Calculated properties

| Formula | Symmetry | System | Theory | Remark | Result |
|---|---|---|---|---|---|
| TiN | Fm-3m | ordered alloy with B on 1 of 8 N sites, neutral Ti8N7B cell of symmetry Fm-3m, in tension along [100], other stresses relaxed | RPBE | not checked against measurements; earlier instabilities weren't tested; the pure host has one before its peak | ideal tensile strength (first peak of the true stress) 25.8 GPa; engineering tensile strain at the peak stress 15 %; change in the ideal tensile strength from the pure host's -2.3 % |
| TaAl3 (tantalum trialuminide) | #139 | D0_22, constant P = 8 GPa, tension ∥ [100], other stress components relaxed, stress and strain relative to the hydrostatically compressed cell | r2SCAN | not checked against measurements; in r2SCAN an instability sets in before the peak | ideal tensile strength (first peak of the true stress) 27.0 GPa; engineering tensile strain at the peak stress 14.5 % |